formula & space group & system & functional & remark & calculated energy band gap [eV] & measured \\
\hline
CdSnSb2 & - & (110) film, about 14 Å thick & HSEsol & - & 0.59 & - \\
Co₄LaCaP₄ & P4/mmm & (101) face, 7.1 Å slab & GGA-PBEsol & - & 0.00 & - \\
Al5PSb4 & I-4 & (100) surface, 19.0 Å film & r²SCAN & - & 0.46 & - \\
YLiI₄ & P2/m & - & DD-PBE0 & - & 3.83 & - \\
La₂GeI₂ & R3̄m & - & HSE & - & 0.71 & - \\
RuIr5 & P4/mmm & (110) surface, 7.6 Å film & HSE & - & 0.00 & - \\
ordered Mg₀.₅Cd₀.₅S & - & (010)-oriented film, thickness ≈ 13 Å, Zn substituted for the outermost Mg & r²SCAN & - & 0.71 & - \\
CuPt₂ & - & (001)-oriented film, thickness ≈ 11 Å, Pd substituted for the outermost Pt & HSE & - & 0.00 & - \\
rubidium monoxide (Rb₂O) & R3̄m & (112̄0) face, 6.3 Å slab & AM05 & doubtful: the cells may differ in a second way, such as a distortion that only some of them made, so their differences needn't come from the stated change & 1.17 & - \\
InAuZr & F4̄3m & - & HSE & - & 0.68 & - \\
Ge3Si4C3 & Cm & - & GGA-PBEsol & - & 0.00 & - \\
rocksalt indium phosphide & - & - & MN12-SX & - & 0.00 & InP (sphalerite, F-43m): band gap = 1.35 eV (at Γ) \\